PBE predicts that InGaScAlO6 in Cm, No. 8 (biaxially strained by -0.75% in the (001) plane) has a maximum first-shell bond length around scandium of 2.245 Å and a strain perpendicular to the (001) plane of 0.473 %. PBEsol gives Sc5InN6 in Cmmm, No. 65 a maximum first-shell bond length around scandium of 2.269 Å. r²SCAN predicts that Y2ScAlN4 in P2/m, No. 10 (under 2 GPa) has a maximum first-shell bond length around scandium of 2.277 Å and a relative change in volume ΔV/V_0 of -1.035 %. PBEsol predicts that ordered Sc0.8In0.2N in C2/m, No. 12 (+2% strain applied along the [100] axis) has a maximum first-shell bond length around scandium of 2.273 Å and an avg. transverse strain ε_T of -0.384 %.